Relaxed structures from a DFT study of the aqueous equilibrium [Cr(NO3)(H2O)5]²⁺ ⇌ [Cr(NO3)(OH)(H2O)4]⁺ + H⁺; ligand, in any protonation state: nitrate

They can include metastable forms and fragments. Learned potentials proposed many of the starting structures.

A dissolved species (1 Cr, 9 H, 1 N and 8 O atoms, charge +1, quartet), relaxed in B3LYP-D4 in a continuum of water:
19
pbc="F F F"
Cr 0.127 0.286 -0.425
O -1.362 -0.697 0.593
N -1.341 -1.493 1.602
O -0.252 -1.834 2.098
O -2.412 -1.894 2.041
O -1.411 1.165 -1.44
O 1.314 1.273 -1.449
O 1.588 -0.666 0.572
O 0.074 -1.236 -1.772
O 0.04 1.748 0.982
H -0.163 1.47 1.892
H 2.23 0.955 -1.423
H -1.169 1.959 -1.949
H 2.253 -0.092 0.991
H 0.883 -1.367 -2.296
H 0.824 2.322 1.034
H 1.152 -1.188 1.294
H -2.202 1.401 -0.924
H -0.173 -2.11 -1.421

A dissolved species (1 Cr, 7 H, 1 N and 7 O atoms, charge +1, quartet), relaxed in B3LYP-D4 in a continuum of water:
16
pbc="F F F"
Cr 0.042 0.202 -0.026
O -0.699 0.869 -1.829
N -1.169 -0.277 -2.172
O -0.962 -1.186 -1.303
O -1.745 -0.463 -3.211
O 1.757 -0.323 -0.952
O -1.748 0.583 0.828
O 0.755 1.785 0.577
O 0.536 -0.962 1.534
H 1.952 -1.272 -1.048
H 2.57 0.103 -0.629
H -1.745 1.223 1.561
H -2.302 -0.167 1.106
H 1.177 1.743 1.451
H 0.095 -0.784 2.384
H 1.484 -1.073 1.729

A dissolved species (1 Cr, 9 H, 1 N and 8 O atoms, charge +1, quartet), relaxed in B3LYP-D4 in a continuum of water:
19
pbc="F F F"
Cr 0.239 -0.418 0.201
O -0.645 0.462 -1.434
N -1.103 1.646 -1.638
O -1.508 1.921 -2.761
O -1.125 2.469 -0.706
O 0.7 -1.943 -1.076
O 1.091 -1.362 1.547
O -1.556 -1.281 0.596
O 1.978 0.486 -0.339
O -0.243 1.115 1.406
H 0.17 -2.02 -1.888
H 0.709 -2.827 -0.67
H 0.827 -1.108 2.446
H -1.677 -1.597 1.508
H -2.345 -0.754 0.38
H 2.671 0.488 0.344
H 1.914 1.399 -0.671
H -0.584 1.841 0.824
H 0.487 1.484 1.933

A dissolved species (1 Cr, 9 H, 1 N and 8 O atoms, charge +1, quartet), relaxed in B3LYP-D4 in a continuum of water:
19
pbc="F F F"
Cr 0.106 0.325 -0.196
O -0.636 0.489 1.665
N -0.867 -0.426 2.547
O -1.115 -0.058 3.689
O -0.841 -1.62 2.22
O -1.674 1.007 -0.902
O 0.789 2.047 -0.084
O 0.876 0.183 -2.072
O -0.646 -1.58 -0.472
O 1.795 -0.488 0.583
H -1.653 1.897 -1.294
H -2.139 0.433 -1.536
H 0.73 2.439 0.802
H 1.214 1.016 -2.444
H 0.303 -0.209 -2.755
H -0.082 -2.211 -0.951
H -0.801 -1.958 0.423
H 2.054 -1.362 0.243
H 2.586 0.076 0.534

A dissolved species (1 Cr, 9 H, 1 N and 8 O atoms, charge +1, quartet), relaxed in B3LYP-D4 in a continuum of water:
19
pbc="F F F"
Cr 0.093 0.318 -0.199
O -0.651 0.48 1.661
N -0.868 -0.433 2.549
O -1.12 -0.062 3.689
O -0.825 -1.628 2.228
O -1.684 0.992 -0.916
O 0.767 2.044 -0.078
O 0.855 0.154 -2.079
O -0.661 -1.588 -0.468
O 1.79 -0.485 0.566
H -1.671 1.881 -1.311
H -2.155 0.413 -1.54
H 0.717 2.423 0.813
H 1.488 0.851 -2.326
H 0.205 0.115 -2.803
H -0.104 -2.213 -0.962
H -0.806 -1.974 0.425
H 2.046 -1.365 0.24
H 2.584 0.076 0.513

A dissolved species with 12 outer waters (1 Cr, 33 H, 1 N and 20 O atoms, charge +1, quartet), relaxed in B3LYP-D4 in a continuum of water:
55
pbc="F F F"
Cr -0.626 -0.181 0.036
O -1.57 0.002 1.847
N -1.681 -0.859 2.804
O -2.025 -0.442 3.904
O -1.453 -2.056 2.584
O -2.414 0.191 -0.813
O -0.245 1.697 0.079
O 0.365 -0.377 -1.685
O -1.028 -2.195 -0.084
O 1.019 -0.639 1.041
H -2.661 1.147 -0.855
H -2.751 -0.272 -1.63
H 0.039 2.038 0.948
H 0.922 0.414 -1.895
H -0.116 -0.646 -2.531
H -0.227 -2.743 -0.374
H -1.208 -2.456 0.848
H 1.73 -1.131 0.551
H 1.495 0.11 1.518
O 0.299 3.043 2.672
H 0.517 3.964 2.463
H -0.69 3.001 2.673
O 1.056 -3.634 -0.76
H 1.856 -3.122 -0.503
H 1.128 -3.752 -1.72
O -0.822 -1.04 -3.916
H -1.778 -1.138 -3.684
H -0.543 -1.912 -4.235
O -2.433 2.675 2.453
H -2.62 2.96 1.536
H -2.274 1.715 2.355
O 1.689 1.985 -1.655
H 0.941 2.062 -0.986
H 1.531 2.665 -2.327
O 3.772 2.148 0.115
H 4.101 3.058 0.169
H 3.081 2.162 -0.592
O -2.544 2.871 -0.416
H -2.548 3.563 -1.093
H -1.588 2.602 -0.286
O 4.03 -1.116 2.477
H 3.523 -0.284 2.574
H 4.957 -0.862 2.603
O 2.381 1.231 2.268
H 2.888 1.651 1.525
H 1.691 1.883 2.522
O 3.134 -1.943 0.041
H 3.592 -1.463 -0.665
H 3.608 -1.713 0.881
O -3.328 -1.187 -2.899
H -4.187 -0.968 -3.291
H -3.426 -2.068 -2.448
O -3.22 -3.396 -1.392
H -2.905 -4.204 -1.827
H -2.435 -3.036 -0.922
